Computed values

(101)-oriented alpha-cristobalite SiO2 with 4.9 Q3 Si-OH surface sites per nm², band of the Si-O stretch of O bonded to Si and Y (the lower in wavenumber of 2 such; one mode per cell) at the reacting site before the step Y-O-H* + HfCl4 → Y-O-HfCl3* + HCl (earlier: YCp3 binds at O-H and loses Cp as CpH, then H2O replaces the grafted group's Cp with OH, releasing CpH (twice)), cell area 1.6 nm² by rev-vdW-DF2 (remark: not checked against measurements; one OH had gained or lost an atom beforehand, which the equation doesn't show) -> infrared intensity (per cell, field normal to the surface) 22 km/mol
HfO2(-111) (monoclinic, hydroxylated, terminal OH 2.3/nm², bridging OH 2.3/nm²), band of the symmetric Hf-O stretch of OH bonded to two Hf (mixed with the bend of OH bonded to two Hf; Hf-O stretch of OH bonded to two Hf; 2 modes per cell) at the reacting site after the step O-H* + HfBr4 → O-HfBr3* + HBr, cell area 1.3 nm² by DFT-PBEsol (remark: not checked against measurements; the product may have lower forms; less sure, as it couples to atoms that were held) -> infrared intensity (per cell, field normal to the surface) 18 km/mol
amorphous InGaZnO4 with 6.9 OH per nm², band of the antisymmetric deformation of CH3 bonded to Si (4 modes per cell) at the reacting site after the step O-H* + O-SiMe2(NMe2)* → (O)2SiMe2* + HNMe2 (earlier: SiMe2(NMe2)2 binds at O-H and loses NMe2 as HNMe2), 1.2 nm² cell by DFT-PBEsol (remark: not checked against measurements; one small patch, and a learned potential made the glass; the product may have lower forms; rough, from few k-points) -> infrared intensity (per cell, summed over both in-plane directions) 18 km/mol
Si(110) slab with H atoms on the remaining surface sites, band of the bend of SiH bonded to Ge and two Si (2 modes per cell) beside the reacting site before the step SiHCl3(g) → SiHCl2* + Cl* (at two bonded surface atoms (bare Ge and bare Ge)), cell area 1.3 nm² by r²SCAN+rVV10 (remark: not checked against measurements) -> infrared intensity (per cell, field normal to the surface) 1.0 km/mol
Ru(0001) surface with a (2×2) overlayer of O in hcp hollows at 0.25 ML coverage, band of the C-H stretch of CH3 bonded to N (the highest in wavenumber of 3 such; 3 modes per cell) at the reacting site after the step Ti(NMe2)4 → Ti(NMe2)3* + NMe2*, cell area 1.0 nm² by DFT-PBEsol (remark: not checked against measurements; the product may have lower forms) -> infrared intensity (per cell, field normal to the surface) 17 km/mol
(0001) face of beta-Si3N4 carrying 6.0 NH2 sites and 6.0 NH sites per nm², band of the Si-N stretch of NH2 bonded to Si (2 modes per cell) at the reacting site before the step N-H* + SiMe3Cl → N-SiMe2Cl* + CH4, cell area 1.5 nm² by HSE06-D3(BJ) (remark: not checked against measurements) -> infrared intensity (per cell, field normal to the surface) 46 km/mol